{"compound": "Co₂Mn₃FeO₈", "space_group": "R3̄m", "method": "PBE+U", "net moment [μB per atom]": 0.8}